Simulation summary

## Sr2NdTaO6 in P21/c
r2SCAN meta-GGA results
shear modulus: 68.9 GPa
elastic modulus: 178 GPa
Poisson's ratio: 0.29
density ρ: 6.70 g/cm3
incompressibility K: 140 GPa
AU: 0.28

## Ta5Rh4Pd in P4/mmm
r2SCAN meta-GGA results
shear modulus: 86.3 GPa
elastic modulus: 232 GPa
Poisson's ratio: 0.34
density ρ: 15 g/cm3
incompressibility K: 247 GPa
AU: 1.7

## triclinic Ba₂Ir₇O₁₈ in P1̄
r2SCAN meta-GGA results
shear modulus: 71.8 GPa
elastic modulus: 185 GPa
Poisson's ratio: 0.29
density ρ: 9.67 g/cm3
incompressibility K: 142 GPa
AU: 0.56

## rhombohedral Sc₈CTe₃S₃ in R3̄m
r2SCAN meta-GGA results
shear modulus: 49.7 GPa
elastic modulus: 122 GPa
Poisson's ratio: 0.22
density ρ: 4.33 g/cm3
incompressibility K: 73.2 GPa
AU: 0.29

## tetragonal TaPd₄Pt₄ in I4/mmm
r2SCAN meta-GGA results
shear modulus: 75.6 GPa
elastic modulus: 205 GPa
Poisson's ratio: 0.35
density ρ: 16.8 g/cm3
incompressibility K: 231 GPa
AU: 0.81

## orthorhombic ErFe₆Ga₆ in Immm
r2SCAN meta-GGA results
shear modulus: 72.7 GPa
elastic modulus: 184 GPa
Poisson's ratio: 0.26
density ρ: 8.34 g/cm3
incompressibility K: 129 GPa
AU: 0.38

## tetragonal SrMg₂AuSn in I4mm
r2SCAN meta-GGA results
shear modulus: 24.1 GPa
elastic modulus: 62.4 GPa
Poisson's ratio: 0.29
density ρ: 5.84 g/cm3
incompressibility K: 50.2 GPa
AU: 0.19

## rhombohedral Mg₃ZrRh₄ in R3̄m
r2SCAN meta-GGA results
shear modulus: 66.6 GPa
elastic modulus: 173 GPa
Poisson's ratio: 0.30
density ρ: 7.73 g/cm3
incompressibility K: 142 GPa
AU: 0.07

## monoclinic PdPtTe₄ in P2/m
r2SCAN+rVV10 results
shear modulus: 32.4 GPa
elastic modulus: 82.3 GPa
Poisson's ratio: 0.27
density ρ: 9.10 g/cm3
incompressibility K: 53.8 GPa
AU: 1.6

## orthorhombic Mn₈Sn₂B₃ in Pmmn
r2SCAN meta-GGA results
shear modulus: 77.7 GPa
elastic modulus: 188 GPa
Poisson's ratio: 0.21
density ρ: 7.04 g/cm3
incompressibility K: 108 GPa
AU: 0.20

## tetragonal CsEuBi in P4/nmm
r2SCAN+rVV10 results
shear modulus: 6.8 GPa
elastic modulus: 17.9 GPa
Poisson's ratio: 0.32
density ρ: 5.80 g/cm3
incompressibility K: 16.3 GPa
AU: 1.3

## monoclinic In₄SnSe₇ in Pc
r2SCAN+rVV10 results
shear modulus: 11.0 GPa
elastic modulus: 28.7 GPa
Poisson's ratio: 0.30
density ρ: 5.05 g/cm3
incompressibility K: 23.9 GPa
AU: 0.84

## CaMg2Rh in Pnma
r2SCAN meta-GGA results
shear modulus: 25.0 GPa
elastic modulus: 65.3 GPa
Poisson's ratio: 0.31
density ρ: 3.65 g/cm3
incompressibility K: 56.5 GPa
AU: 0.40

## cubic Mg₆Sb₂PN in Fm3̄m
r2SCAN meta-GGA results
shear modulus: 45.9 GPa
elastic modulus: 113 GPa
Poisson's ratio: 0.23
density ρ: 3.73 g/cm3
incompressibility K: 69.3 GPa
AU: 0.09

## tetragonal NbIr₈ in I4/mmm
r2SCAN meta-GGA results
shear modulus: 217 GPa
elastic modulus: 541 GPa
Poisson's ratio: 0.25
density ρ: 20.7 g/cm3
incompressibility K: 355 GPa
AU: 0.25

## hexagonal Mg₂MoB₆ in P6/mmm
r2SCAN meta-GGA results
shear modulus: 187 GPa
elastic modulus: 427 GPa
Poisson's ratio: 0.14
density ρ: 4.28 g/cm3
incompressibility K: 195 GPa
AU: 0.26

## tetragonal TaCu₄Au₅ in P4/mmm
r2SCAN meta-GGA results
shear modulus: 39.8 GPa
elastic modulus: 111 GPa
Poisson's ratio: 0.39
density ρ: 15.6 g/cm3
incompressibility K: 166 GPa
AU: 3.6

## orthorhombic YIrC₂ in Amm2
r2SCAN meta-GGA results
shear modulus: 77.4 GPa
elastic modulus: 202 GPa
Poisson's ratio: 0.31
density ρ: 9.34 g/cm3
incompressibility K: 151 GPa
AU: 1.2

## tetragonal Pd₂AgAl₃ in P4/mmm
r2SCAN meta-GGA results
shear modulus: 49.4 GPa
elastic modulus: 133 GPa
Poisson's ratio: 0.35
density ρ: 7.51 g/cm3
incompressibility K: 145 GPa
AU: 2.4

## orthorhombic RhCu₂Al₄ in Cmmm
r2SCAN meta-GGA results
shear modulus: 90.5 GPa
elastic modulus: 224 GPa
Poisson's ratio: 0.24
density ρ: 5.63 g/cm3
incompressibility K: 141 GPa
AU: 0.18

## orthorhombic Ti₂Ru in Cmcm
r2SCAN meta-GGA results
shear modulus: 90.7 GPa
elastic modulus: 232 GPa
Poisson's ratio: 0.28
density ρ: 7.17 g/cm3
incompressibility K: 175 GPa
AU: 0.16

## tetragonal ZrTa₂Ga₄ in I4/mmm
r2SCAN meta-GGA results
shear modulus: 90.0 GPa
elastic modulus: 226 GPa
Poisson's ratio: 0.25
density ρ: 10.3 g/cm3
incompressibility K: 152 GPa
AU: 0.43

## monoclinic BiNb₃O₉ in P2₁/m
r2SCAN meta-GGA results
shear modulus: 75.1 GPa
elastic modulus: 186 GPa
Poisson's ratio: 0.24
density ρ: 6.27 g/cm3
incompressibility K: 116 GPa
AU: 0.77

## monoclinic Rb₃BP₂ in C2/c
r2SCAN+rVV10 results
shear modulus: 9.0 GPa
elastic modulus: 23.4 GPa
Poisson's ratio: 0.30
density ρ: 2.87 g/cm3
incompressibility K: 19.9 GPa
AU: 0.87